## Si, defect pair of substitutional tellurium and substitutional platinum, net spin 0 μB at charge +2 and 1 μB at charge +1
HSE06 + one-dimensional multiphonon theory results
remark: such values missed their lab check badly, and real capture can be far faster
σ_p (direct multiphonon, 300 K, q = +1): 3.3e-16 cm²
σ_p (direct multiphonon, 150 K, q = +1): 9.3e-17 cm²
σ_p (direct multiphonon, 450 K, q = +1): 5.3e-16 cm²
direct multiphonon rate coefficient for hole capture at T = 300 K into the defect with initial charge q = +1: 5.2e-09 cm³/s
activation energy of the hole capture cross section near 300 K for charge state +1: 0.04 eV